orthorhombic Sr<sub>2</sub>IrGe (Amm2, no. 38) / r2SCAN+SOC (remark: doubtful: it includes the strain energy of another functional's geometry) / formation enthalpy -0.5 eV atom⁻¹
rhombohedral NaLuSe<sub>2</sub> (R-3m, no. 166) / DFT-PBEsol / formation enthalpy -1.7 eV atom⁻¹
orthorhombic Cr<sub>2</sub>MoCo<sub>5</sub> (Cmmm, no. 65) / PET-OMat-S (machine-learned potential) / formation enthalpy 0.1 eV atom⁻¹
monoclinic Ti<sub>4</sub>MoWSe<sub>2</sub>Te<sub>10</sub> (Cm, no. 8) / SevenNet-l3i5 (machine-learned potential) (remark: doubtful: it includes the strain energy of another functional's geometry) / formation enthalpy -0.6 eV atom⁻¹
monoclinic In<sub>2</sub>GaAl<sub>2</sub>As<sub>5</sub> (C2/m, no. 12) / DFT-r2SCAN / formation enthalpy -0.2 eV atom⁻¹
hexagonal Sc<sub>2</sub>InN (P6<sub>3</sub>/mmc, no. 194) / PET-MAD-S 1.6 (machine-learned potential) / formation enthalpy -1.4 eV atom⁻¹
Zr2Pt2Ga (C2/c) / PET-OMat-S (machine-learned potential) / formation enthalpy -0.9 eV atom⁻¹
CaSnZn2O4 (Pmm2) / r2SCAN+rVV10 (remark: doubtful: it includes the strain energy of another functional's geometry) / formation enthalpy -1.9 eV atom⁻¹
monoclinic BaZnSeS (P2/m, no. 10) / DFT (LDA) / formation enthalpy -1.3 eV atom⁻¹
V4Co5 (I4/mmm) / DFT-r2SCAN / formation enthalpy 0.0 eV atom⁻¹
beta-RbCrCl<sub>3</sub> / AM05 (remark: not the ground state; doubtful: it includes the strain energy of another functional's geometry) / formation enthalpy -1.4 eV atom⁻¹
monoclinic HfTi<sub>3</sub>Mo<sub>2</sub>C<sub>4</sub>N<sub>2</sub> (C2, no. 5) / MACE-MPA-0 (machine-learned potential) / formation enthalpy -0.9 eV atom⁻¹